Calculated properties

Mn3Co5Ni2 (P4mm), Fe substituting for Co (site 1 of 5), 20% Fe / r²SCAN (remark: not the ground state) / density of electronic states g(E) within roughly 0.4 eV on either side of the Fermi level: 0.668 states/eV per atom / highest spin magnetic moment among all atomic sites: 3.511 Bohr magnetons
In2SnSe (I-42d), (110) surface, 9.0 Å film / GGA-PBEsol / γ_surf: 0.39 J m⁻²